Simulation summary

Calculations on ordered Ba0.5Sr0.5TiO3 (space group No. 225) with DFT-PBE yield an a-axis length of 7.969 angstrom, a ρ of 5.468 g cm⁻³, a mean distance to the closest neighbouring atom of 2.157 angstrom, a shortest center-to-vertex distance in the Sr coordination polyhedron of 2.818 angstrom and a longest center-to-vertex distance in the Sr coordination polyhedron of 2.818 angstrom.
With PET-OMat-S (machine-learned potential), we obtain for ZnCd3S4 (space group Cm) (+3% uniaxial strain along [001]) a cell volume per atom of 24.8 Å3/atom.
With DFT-PBE, we obtain for KLiSnN2 (space group P-4m2) a ρ of 3.628 g cm⁻³, a mean distance to the closest neighbouring atom of 2.270 angstrom, an a-axis length of 3.737 angstrom, a lattice parameter c of 6.319 angstrom and an average nearest-neighbor distance at the 4-coordinate Sn site of 2.127 angstrom.
Calculations on zinc indium selenide (ZnIn2Se4) (space group No. 39) with DFT-PBEsol yield an electron band mass of 0.09 m_0.
Calculations on ordered Ga0.5Al0.5Sb0.75P0.25 (space group No. 156) (-1.5% (0001) biaxial strain) with TPSS (remark: doubtful: it includes the strain energy of another functional's geometry) yield an E(ε) − E(0) of 9.686 meV atom⁻¹.
With DFT-PBEsol, we obtain for CuCo7 (space group No. 123) an average DOS within approximately ±0.2 eV of the Fermi level of 1.110 states/eV per atom, a near-EF spin polarization of -73.00 % and a maximum spin magnetic moment on a single atom of 1.708 μB.
Calculations on Pb4Sb2S5Te2 (space group No. 166) (uniaxially strained by -0.8% along [1-100]) with rev-vdW-DF2 (remark: doubtful: the gap is so narrow that the bands may be inverted) yield an electron band mass of 0.09 m_0.
With DFT-PBE, we obtain for TlInAsCl (space group No. 69) an average DOS within approximately ±0.2 eV of the Fermi level of 0.182 states/eV per atom.